Computed values

bare (0001) face of ruthenium, full inhibitor layer of acetylacetone (enol) (bound by Hacac → C5H7O2* + ½ H2), in-plane cell area 1.57 nm², areal density of 2.5 molecules/nm²
functional: r2SCAN+rVV10
electronic work function (eWF): 3.36 eV

an adlayer of CH3CH(CH2)CH3 on Al/Ni-terminated NiAl(110), 0.94 nm² cell
functional: rev-vdW-DF2
remark: at best metastable in rev-vdW-DF2; a forced packing, past saturation
work function Φ at 8.5 nm⁻²: 4.02 eV
mean Bader charge per adsorbate at 8.5 per nm²: -0.60 e

bare (110) face of tungsten, full inhibitor layer of CF3COOH (bound by CF3COOH → C2OF3* + O* + ½ H2), in-plane cell area 1.48 nm², areal density of 3.4 molecules/nm²
functional: r2SCAN+rVV10
remark: the first product reacted further
electronic work function (eWF): 5.98 eV

atomic C overlayer on the Si-terminated (112) plane of MoSi2 with tetragonal crystal structure, simulation cell of 1.24 nm² in the surface plane
functional: rev-vdW-DF2
remark: the surface itself rearranges
work function Φ at 2.4 nm⁻²: 4.65 eV
mean Bader charge per adsorbate at 2.4 per nm²: -2.09 e
work function Φ at 4.8 nm⁻²: 5.02 eV
mean Bader charge per adsorbate at 4.8 per nm²: -2.12 e

NbSi2 in P6222, free-standing 0.65 nm diameter [0001] nanowire, 15 atoms per repeat, as Nb5Si10
functional: RPBE on rescaled r2SCAN geometries
remark: this method missed its lab check on elements' work functions; partly reconstructed from the ideal cut
workfunction ϕ: 4.42 eV

Cu in Fm-3m, free-standing 0.76 nm thick (110) film, 6 atomic layers, with 5.5 N atoms/nm² adsorbed in an ordered layer on the top face
functional: PBEsol on rescaled r2SCAN geometries
remark: this method missed its lab check on elements' work functions
electron work function W, mean of the top and bottom sides: 4.64 eV

NO adlayer on the Si-terminated C49-TiSi2(021) surface (a < c < b), simulation cell of 1.36 nm² in the surface plane
functional: rev-vdW-DF2
remark: the surface itself rearranges; at best metastable in rev-vdW-DF2
work function Φ at 0.7 nm⁻²: 4.86 eV
mean Bader charge per adsorbate at 0.7 per nm²: -2.10 e
work function Φ at 7.4 nm⁻²: 5.84 eV
mean Bader charge per adsorbate at 7.4 per nm²: -1.68 e
work function Φ at 8.8 nm⁻²: 6.07 eV
mean Bader charge per adsorbate at 8.8 per nm²: -1.73 e

CHC adlayer on the Ni/Si-terminated NiSi(010) surface (b < a < c), simulation cell of 1.16 nm² in the surface plane
functional: rev-vdW-DF2
remark: the surface itself rearranges
work function Φ at 6.1 nm⁻²: 4.12 eV
mean Bader charge per adsorbate at 6.1 per nm²: -1.62 e
work function Φ at 6.9 nm⁻²: 4.03 eV
mean Bader charge per adsorbate at 6.9 per nm²: -1.59 e
work function Φ at 8.7 nm⁻²: 3.88 eV
mean Bader charge per adsorbate at 8.7 per nm²: -1.39 e

O-covered Pt(111) at a coverage of 3.7 O atoms/nm², starting from the clean surface, lateral cell area of 0.80 nm²
functional: RPBE//r2SCAN+rVV10
remark: r2SCAN+rVV10 missed its lab check on level shifts; r2SCAN+rVV10's magnetism here may be an artefact
vacuum level relative to the Fermi level: 5.62 eV
Φ(modified) − Φ(unmodified): 0.12 eV

TaN (tantalum nitride) in P-6m2, freestanding [2-1-10]-oriented nanowire, 0.43 nm in diameter,, wire stoichiometry Ta2N2, 4 atoms in the 1D unit cell
functional: PBEsol on rescaled r2SCAN geometries
remark: this method missed its lab check on elements' work functions
workfunction ϕ: 4.18 eV

coherently strained W on Ta(110), 2 atomic layers thick
functional: r2SCAN+rVV10
vacuum level relative to the Fermi level: 4.78 eV
min. distance, first deposited layer to substrate tantalum atoms: 2.79 Å
mean Bader charge per first-layer atom: -0.18 e
magnitude of the Hirshfeld spin moment per top-layer atom: 0.00 Bohr magnetons
d-band center of the top layer relative to the Fermi level: 0.23 eV

RuSi in Pm-3m, free-standing 0.47 nm diameter [100] nanowire, 4 atoms per repeat, as Ru2Si2
functional: RPBE on rescaled r2SCAN geometries
remark: this method missed its lab check on elements' work functions
workfunction ϕ: 3.99 eV

coherently strained Ru on Au(110), 2 atomic layers thick
functional: r2SCAN+rVV10
vacuum level relative to the Fermi level: 4.83 eV
min. distance, first deposited layer to substrate gold atoms: 2.97 Å
mean Bader charge per first-layer atom: 0.11 e
magnitude of the Hirshfeld spin moment per top-layer atom: 1.08 Bohr magnetons
d-band center of the top layer relative to the Fermi level: -1.29 eV

N-covered Mo(110) at a coverage of 10.7 N atoms/nm², starting from the clean surface, lateral cell area of 0.84 nm²
functional: RPBE//r2SCAN+rVV10
remark: a rebuilt layer, which a real surface needn't reach; r2SCAN+rVV10 missed its lab check on level shifts
vacuum level relative to the Fermi level: 4.22 eV
Φ(modified) − Φ(unmodified): -0.16 eV

NbAs in I41md, free-standing 0.61 nm diameter [110] nanowire, 8 atoms per repeat, as Nb4As4
functional: PBEsol on rescaled r2SCAN geometries
remark: this method missed its lab check on elements' work functions; partly reconstructed from the ideal cut
workfunction ϕ: 4.33 eV

surface-bound AlCl on the (111) facet of rhodium, simulation cell of 1.01 nm² in the surface plane
functional: rev-vdW-DF2
remark: the surface itself rearranges
work function Φ at 11.9 nm⁻²: 5.36 eV
mean Bader charge per adsorbate at 11.9 per nm²: 1.16 e